First-principles data

SevenNet-0 (machine-learned potential) predicts that SnTi3C2Ge2 (Pmm2) (remark: doubtful: it relaxed to a cell whose proportions differ from the given one's by over 8%) has a volume of 18.6 Å³ per atom.
AM05 predicts that InMnGaF6 (P312) (-3% (0001) biaxial strain) has a volume of 16.5 Å³ per atom.